First-principles data

Crystal & Space group & System & Functional & Remark & Result \\
\hline
KBaScF6 & P3m1 & - & DFT-r2SCAN & - & density ρ 4.15 g/cm^3; cohesive energy per atom 5.35 eV per atom \\
lanthanum stannate pyrochlore & - & temperature: 300, grain: 20, mass of: Sn, mass: 27.0 & Boltzmann equation in r²SCAN, with Sn's mass set to 27 & - & wave-like tunneling fraction of the lattice thermal conductivity at room temperature from the Boltzmann transport equation in r2SCAN with the mass of one element altered 11 %; Γ_4ph/Γ_total of heat-carrying phonons at room temperature (r2SCAN, BTE, mass of one element changed) 6 %; phonon MFP at 50% κ_L accumulation at room temperature from the r2SCAN BTE with the atomic mass of one element modified 57.3 nm; κ_l,avg (T = 300 K, grain size 20 nm, BTE/r2SCAN, mass of one species altered) 3.21 W/mK \\
monoclinic cesium hexabromobismuthate(III) & - & - & DFT-r2SCAN & - & ε_∞ 3.28 \\
MoReGa5Ge & Cmmm & - & DFT-r2SCAN & - & ΔE_f -0.1 eV per atom \\
ordered BiI0.5Cl0.5 & C2/m & - & r²SCAN+rVV10 & - & volume 36 Å³ per atom \\
LiCaPdH3 & P63/mmc & - & DFT-r2SCAN & - & ω_max(Γ) without LO-TO splitting 1724 cm-1; wavenumber of the most intense infrared absorption band 1525 cm-1; fraction of the total IR intensity in the strongest line 38 %; I_IR of the most intense line 1598 km/mol per formula unit; volume-normalised total infrared band strength 60.08 km/mol per Å³ \\
TlBaScBr6 & P21 & - & DFT-r2SCAN & - & ΔE_f -2.0 eV per atom \\
KYGe4 & R-3m & - & phonons alone in PBEsol, at 300 K & - & electronic mean free path ℓ at room temperature 10.5 nm \\
Zr2Te3I & P3m1 & - & rev-vdW-DF2 & - & density ρ 6.22 g/cm^3; energy above the convex hull of competing phases 46 meV/atom; D(E_F) 0.63 per eV per atom \\
copper & Fm-3m & - & DFT-r2SCAN & - & lowest principal value of ρ_e-ph at room temperature from the r2SCAN functional 1.69 uOhm cm \\
TlAg4Te3 & P4/mmm & - & DFT-PBEsol & - & net magnetic moment μ 0.0 Bohr magnetons per atom \\
PdSiS & Pca21 & - & r²SCAN+rVV10 & - & minimum optical vibrational frequency 132 cm-1; highest phonon frequency at Γ with the non-analytical term correction 478 cm-1 \\
strontium disulfide & I4/mcm & - & a calculation of effective masses (r²SCAN on HSE06+D3's structure, without spin-orbit coupling) & - & r²SCAN mean hole effective mass m_h* 0.52 m₀; m*_DOS,e 2.14 m₀; electron effective mass in the lightest direction 0.45 m₀; electron effective mass in the heaviest direction 1.77 m₀; vertical energy gap from the conduction band edge to the next band up 0.64 eV; density of states effective mass of holes m_dh 0.66 m₀ \\
InHfTaN4 & Ima2 & - & DFT-r2SCAN & without LO-TO splitting & maximum zone-center phonon frequency (no LO-TO splitting) 786 cm-1 \\
Co2MnO6 & C2/m & - & DFT-r2SCAN & - & volume 9 Å³ per atom \\
K3CuMo2O8 & C2 & - & DFT-r2SCAN & - & net magnetic moment μ 0.0 Bohr magnetons per atom \\
Rb3OCl & R-3c & - & DFT-r2SCAN & - & density ρ 3.26 g/cm^3; energy above the convex hull of competing phases 33 meV/atom; cohesive energy per atom 2.78 eV per atom \\
LaAuSi & I41md & - & DFT-r2SCAN & - & net magnetic moment μ 0.0 Bohr magnetons per atom \\
lutetium oxyiodide & P4/nmm & temperature: 300 & Boltzmann equation in PET-MAD, on a structure that the potential relaxed and DFT didn't & - & average lattice thermal conductivity at room temperature from the Boltzmann transport equation with a machine-learned potential 6.10 W/mK; lattice thermal conductivity (LTC) along the highest-LTC direction, MLFF-based BTE, 300 K 8.91 W/mK; min. principal κ_L (300 K, BTE, MLIP) 0.47 W/mK; ratio of maximum to minimum directional lattice thermal conductivity at room temperature from the Boltzmann transport equation with a machine learning interatomic potential 18.78; isotopically pure mean κ_L at room temperature (MLIP, BTE) 6.11 W/mK; MLIP-predicted mean relative line width of the phonon modes at room temperature from the Peierls-Boltzmann equation 1.8 % \\
Cs2CrCl6 & Fm-3m & - & r²SCAN+U & the magnetic order is undecided & maximum local moment m_max 2.06 Bohr magnetons; μ_0M_s 0.09 T; E(lowest non-FM order) − E(FM) 1 meV per magnetic atom \\
silver aluminium telluride & P-4m2 & temperature: 300, carriers: holes, doping: 19 & DFT-r2SCAN & - & AMSET-calculated p-type mobility at room temperature along the axis with the second-highest mobility 191 cm²/(V s); fraction of hole scattering due to polar phonons in the pure crystal at room temperature 94 %; inverse hole lifetime due to polar phonons in the impurity-free crystal at room temperature 22.3 per ps; μ_h (p = 10¹⁹ cm⁻³, 300 K, AMSET) 100 cm²/(V s); hole conductivity σ_p from AMSET (10¹⁹ holes/cm³, 300 K) 160 S/cm; deformation potential constant for holes 2.3 eV \\
Hg2TaOF5 & Amm2 & - & r²SCAN+D4 & - & net magnetic moment μ 0.0 Bohr magnetons per atom \\
Ge3SeS2 & P3m1 & - & DFT-r2SCAN & - & calculated band-gap energy 0.4 eV \\
InAlSiO4 & Pna21 & - & DFT-r2SCAN & - & ΔE_f -2.7 eV per atom \\
cubic disodium sulfide & - & - & evGW0 from PBE & - & minimum direct band gap (evGW0) 4.80 eV \\
RbPd2Sb2 & C2/m & - & DFT-r2SCAN & - & density ρ 6.27 g/cm^3; energy above the convex hull of competing phases -19 meV/atom; cohesive energy per atom 3.35 eV per atom; D(E_F) 0.28 per eV per atom \\
TiGe2TeF6 & P1 & - & r²SCAN+D4 & - & net magnetic moment μ 0.0 Bohr magnetons per atom \\
SrNiIn4 & Cmcm & - & DFT-r2SCAN & - & net magnetic moment μ 0.0 Bohr magnetons per atom \\
Mg2IrPt2Zn & P3m1 & - & DFT-r2SCAN & - & volume 15 Å³ per atom \\
Rb2AgAsCl6 & Fm-3m & - & an optimally tuned hybrid (PBE-based) & - & tuned fraction of short-range exact exchange 37.7 %; position variance ⟨r²⟩ − ⟨r⟩² of the tuning Wannier function 8.24 Å² \\
GeIrSe & P21/c & - & r²SCAN+rVV10 & - & m*_DOS,e 1.24 m₀; electron effective mass in the lightest direction 0.78 m₀; electron effective mass in the heaviest direction 1.80 m₀; vertical energy gap from the conduction band edge to the next band up 0.88 eV; density of states effective mass of holes m_dh 1.12 m₀; effective hole mass m_h* along the direction of smallest mass 0.44 m₀ \\
ordered PtCd0.5Zn0.5 & Pmmm & - & DFT-r2SCAN & - & net magnetic moment μ 0.0 Bohr magnetons per atom \\